DFT results

At the RPBE level, Cu₃Mg₂CdP₄ in #111 shows a density of states within about 0.2 eV of the Fermi level of 0.548 states/eV per atom. According to DFT (PBEsol), face-centered cubic Pt has a density of states within about 0.2 eV of the Fermi level of 1.781 states/eV per atom, a mean Fermi velocity of 4.320 10⁵ m/s, a shear modulus (Hill average) of 63.31 GPa, a Young's modulus (Hill average) of 176.8 GPa, an elastic constant C11 of 350.8 GPa and an elastic constant C12 of 251.8 GPa. When it is measured, the shear modulus is 63 GPa, the Young's modulus is 170 GPa (fcc), the C11 is 346.7 GPa (fcc, 298 K) and the C12 is 250.7 GPa (single crystal, 300 K). According to RPBE, TiPdSi₂ in #26 (+1% biaxial strain in the (100) plane) has a density of states within about 0.2 eV of the Fermi level of 0.416 states/eV per atom. At the DFT (r2SCAN) level, Ni₂Pt₃PdSi₃ in #38 shows a density of states within about 0.2 eV of the Fermi level of 0.212 states/eV per atom. According to PW91, bcc In has a density of states within about 0.2 eV of the Fermi level of 0.458 states/eV per atom and a mean Fermi velocity of 15.17 10⁵ m/s. At the WC level, Ta in #229 shows a density of states within about 0.2 eV of the Fermi level of 1.362 states/eV per atom and a mean Fermi velocity of 5.870 10⁵ m/s. At the DFT (LDA) level, Au₂PdIn in #123 (-3% biaxial strain in the (001) plane) shows a density of states within about 0.2 eV of the Fermi level of 0.395 states/eV per atom, a mean Fermi velocity of 7.538 10⁵ m/s, an energy relative to the unstrained cell of 6.816 meV/atom and a mean in-plane stress, positive in tension of -2.642 GPa. At the DFT (LDA) level, Ti3Co3Ge2Si in P-6 shows a density of states within about 0.2 eV of the Fermi level of 0.798 states/eV per atom. At the DFT (LDA) level, Si₃CSn₂ in #156 (+4.5% biaxial strain in the (0001) plane, other dimensions held) shows a density of states within about 0.2 eV of the Fermi level of 0.081 states/eV per atom, an energy relative to the unstrained cell of 45.63 meV/atom and a mean in-plane stress, positive in tension of 7.511 GPa. At the DFT (PBE) level, Mn₃Ge in #194 (remark: doubtful) shows a density of states within about 0.2 eV of the Fermi level of 0.908 states/eV per atom and a spin polarisation near the Fermi level of 20.33 %. At the MS2 level, Ti₂NBr in #25 (+1.5% biaxial strain in the (001) plane) shows a density of states within about 0.2 eV of the Fermi level of 0.469 states/eV per atom and a mean Fermi velocity of 2.250 10⁵ m/s. According to DFT (r2SCAN), W₃GeSi₅ in #42 (-3% uniaxial strain along [001]) (remark: doubtful) has a density of states within about 0.2 eV of the Fermi level of 0.072 states/eV per atom. According to DFT (PBEsol), CuSrH₃ in #221 has a density of states within about 0.2 eV of the Fermi level of 0.050 states/eV per atom. At the r2SCAN+rVV10 level, Mg₇Ti in #225 shows a density of states within about 0.2 eV of the Fermi level of 0.485 states/eV per atom, a spin polarisation near the Fermi level of -22.76 % and a largest spin moment on one atom of 1.500 μB. According to DFT (PBE), Ta3S4 in C2/m has a density of states within about 0.2 eV of the Fermi level of 0.422 states/eV per atom. At the DFT (PBEsol) level, V₂HfTa₂C₅ in #71 (+1.6% biaxial strain in the (010) plane) (remark: doubtful: the k-mesh, or the interpolation on it, may be too coarse) shows a density of states within about 0.2 eV of the Fermi level of 0.381 states/eV per atom. According to PBE+SOC, ZrNb₅ in #10 (+1.5% uniaxial strain along [010], other dimensions held) has a density of states within about 0.2 eV of the Fermi level of 1.532 states/eV per atom. At the optB88-vdW level, NiAs-type NiBi in P63/mmc (-2% uniaxial strain along [0001]) shows a density of states within about 0.2 eV of the Fermi level of 0.666 states/eV per atom, a mean Fermi velocity of 6.127 10⁵ m/s, an energy relative to the unstrained cell of 1.815 meV/atom and a uniaxial stress, positive in tension of -1.573 GPa. At the DFT (LDA) level, NbPI in #187 (on the lattice of NbPBr) shows a density of states within about 0.2 eV of the Fermi level of 0.387 states/eV per atom. According to DFT (PBEsol), KEuHfWO6 in F-43m (at 6 GPa) (remark: doubtful) has a density of states within about 0.2 eV of the Fermi level of 0.287 states/eV per atom and a spin polarisation near the Fermi level of 29.76 %. According to DFT (PBE), NaCl-type HgS (at 6 GPa) has a density of states within about 0.2 eV of the Fermi level of 0.417 states/eV per atom and a mean Fermi velocity of 5.559 10⁵ m/s. At the LAK level, EuGa₄ in #139 (remark: doubtful) shows a density of states within about 0.2 eV of the Fermi level of 0.274 states/eV per atom and a spin polarisation near the Fermi level of 35.21 %. At the DFT (PBEsol) level, Ti₂NbTaSi₄ in #47 (+1.6% biaxial strain in the (010) plane) shows a density of states within about 0.2 eV of the Fermi level of 0.556 states/eV per atom. At the DFT (PBEsol) level, TaNb₃N₄ in #166 (at 1.5 GPa) shows a density of states within about 0.2 eV of the Fermi level of 0.437 states/eV per atom.